Computed values

1. Zr2VAl3 (P63/mmc): DFT-r2SCAN magnetization M 0.34 μB per atom
2. MnP-type NiGe: DFT-PBEsol magnetization M 0.00 μB per atom
3. Ac2Ge2Te (#166): r2SCAN+rVV10 magnetization M 0.00 μB per atom
4. neodymium bismuth telluride (Nd10Bi3Te3) (#189): r2SCAN+rVV10 (remark: 4f moments left out) magnetization M 0.00 μB per atom
5. Na2Sn(C2O4)2 (#15): DFT-r2SCAN magnetization M 0.00 μB per atom
6. Zr2Cu2Ga3 intermetallic (#63): r2SCAN+rVV10 magnetization M 0.00 μB per atom
7. bismuth copper vanadium oxide (Bi7CuV8O32) (#1): DFT-r2SCAN (remark: the magnetic order is undecided) magnetization M 0.04 μB per atom
8. barium copper bromide (BaCuBr3) (#62): r2SCAN+rVV10 magnetization M 0.00 μB per atom